1. GaN (P63mc) with Se on 1.39% of the N sites (6.1×10²⁰ cm⁻³), periodic array of neutral dopants, at the undoped r2SCAN lattice, no spin-orbit coupling: r²SCAN (remark: not checked against measurements) VBM shift upon doping, with host-core alignment -0.010 eV, spectral weight retained by the valence band edge 98 %, Se character at the top of the valence band 1.0 %, host-core-aligned shift of the conduction band minimum (CBM) with doping -0.014 eV, unfolded spectral weight of the conduction band minimum 98 %, Se contribution to the conduction band minimum 0.4 %
2. m-HfO<sub>2</sub>, complex formed by a H interstitial and a Ti-for-Hf substitution, charge 0, spin 1/2, about C1 symmetry, nucleus: Ti with 7 O at 2.08 to 2.20 Å and 1 H at 2.20 Å, part of the defect and with the most spin: PBEsol on HSE06 geometries (remark: transition-metal guests' couplings missed their lab check; the orbital term is left out, and may be large) titanium-47 axial hyperfine parameter b, defined by A∥ = a + 2b 15.1 MHz
3. gaseous Rh(acac)(C4H6), C4H6: butadiene, acac: acetylacetonato: PBE0-D3(BJ) magnitude of the dipole moment 1.06 D, HOMO eigenvalue -6.00 eV, computed ε<sub>LUMO</sub> − ε<sub>HOMO</sub> 4.99 eV, vibrational zero-point energy 530.3 kJ/mol, standard entropy S° at 298 K 473 J/(mol K), harmonic vibrational frequency of the most intense IR band 1640 1/cm
4. La/Sc co-doped SrTiO<sub>3</sub> perovskite (1 La replacing Sr and 1 Sc replacing Ti per 8 f.u.), one quasi-random cell, stress-free, space group R3, pseudocubic axes a ≤ b ≤ c: r2SCAN+rVV10 (remark: this method missed its lab check; the cell is polar, so this may be a frozen ferroelectric's response; omits the quantum motion that keeps real SrTiO3 non-polar) a-axis soft-mode frequency 126 1/cm, frequency of the b-polarised soft phonon 126 1/cm, soft phonon frequency for polarization along c 126 1/cm, fractional soft-mode contribution to ε<sub>ion</sub> along a 0.12, soft-mode dielectric strength normalised to the sum over all polar phonons (E ∥ b) 0.12, fractional soft-mode contribution to ε<sub>ion</sub> along c 0.12
5. tetragonal BaTiO<sub>3</sub>, Nb-for-Ti substitution, in the growth that favours it most, with chemical potentials relative to the elements of 0 eV for Nb and -1.22 eV for Ti: r2SCAN with HSE06 band edges (remark: the perfect host is probably unstable at 0 K; not checked against measurements) ΔE<sub>f</sub>(q = +1) with the Fermi energy at the VBM -3.06 eV, formation energy for E<sub>F</sub> in the middle of the band gap -1.40 eV
6. the reaction HCOO* → CO2* + H* on Ir(211): rev-vdW-DF2 (remark: not checked against measurements) reaction energy for separately adsorbed reactants and products 0.17 eV
7. NO adsorbed on Rh(111): r2SCAN+rVV10//rev-vdW-DF2 (remark: the same calculation in rev-vdW-DF2 missed its lab check on binding energies; the slab's lower magnetic state isn't used) ΔG of adsorption at 200 °C and a pressure of 10 Pa, harmonic adsorbate model -1.51 eV, ΔG of adsorption at 300 °C and a pressure of 10 Pa, harmonic adsorbate model -1.26 eV, ΔG of adsorption at 400 °C and a pressure of 10 Pa, harmonic adsorbate model -1.01 eV
8. a-InGaZnO (In:Ga:Zn = 3:1:2), 12 non-hydroxyl O atoms (those within 4 Å of the defect) at interstitial H (charge +1; as a hydroxyl; nearest metals In at 2.4 Å, In at 2.6 Å, In at 2.8 Å, In at 2.9 Å and In at 3.4 Å): r²SCAN (remark: not checked against measurements; a learned potential made the glass; without the cell's charged background, about 0.2 eV higher per unit of positive charge) initial-state contribution to the mean oxygen 1s binding-energy shift from the same atoms in the absence of the defect -0.01 eV